PBEsol run on polar orthorhombic (Pca21) Hf0.5Zr0.5O2 with Gd on 3.12% of the cation sites and F on 1.56% of the anion sites, stress-free, one quasi-random Zr16Hf15GdO63F cell, single domain, axis 1 the long one and 3 along the polarization as counted from fluorite (remark: not checked against measurements) finished: stiffness coefficient C11 = 370 GPa, stiffness coefficient C22 = 381 GPa, stiffness coefficient C33 = 370 GPa, stiffness coefficient C23 = 128 GPa, stiffness coefficient C13 = 115 GPa, stiffness coefficient C12 = 148 GPa
PBEsol run on Cl-terminated Si(001)-(2×1), band of the Si-Cl stretch of Cl bonded to Si (mixed with the Si-Si stretch of Si bonded to three Cl and Si; one mode per cell) at the reacting site after the step SiCl2(g) + Cl* → SiCl3* (at a surface Si atom), 2.4 nm² cell (remark: not checked against measurements; the product may have lower forms) finished: out-of-plane IR intensity per cell = 5.2 km/mol
r2SCAN ΔSCF on r2SCAN+rVV10 geometries run on α-cristobalite SiO2(101) surface with 4.9 single silanol groups per nm², Al atom (in C3H9AlNO; bonded to O and N, and to 2 O of the surface) of the adsorbed product of the step O-AlMe(OiPr)* + NH3 → O-Al(NH2)(OiPr)* + CH4 (earlier: AlMe2(OiPr) monomer binds at O-H and loses Me as CH4), coverage 0.61 per nm² (remark: not checked against measurements; the product may have lower forms) finished: ΔBE(Al 2p3/2) vs. Al bonded to O and 2 C in AlMe2(OiPr) gas = 0.51 eV, initial-state part of the Al 2p3/2 shift (relative to Al bonded to O and 2 C in gaseous AlMe2(OiPr)) = 1.04 eV, final-state (screening) part of the Al 2p3/2 shift (relative to Al bonded to O and 2 C in gaseous AlMe2(OiPr)) = -0.53 eV
r2SCAN + SOC run on orthorhombic BaAu (Pnma, No. 62), r2SCAN structure, axes b < c < a finished: areal ballistic conductance for transport normal to the (001) plane = 0.221 ×10¹⁵ S/m², areal ballistic conductance for transport normal to the (100) plane = 0.210 ×10¹⁵ S/m², areal ballistic conductance for transport normal to the (010) plane = 0.273 ×10¹⁵ S/m², areal ballistic conductance for transport normal to the (110) plane = 0.260 ×10¹⁵ S/m², areal ballistic conductance for transport normal to the (101) plane = 0.223 ×10¹⁵ S/m², areal ballistic conductance for transport normal to the (011) plane = 0.254 ×10¹⁵ S/m²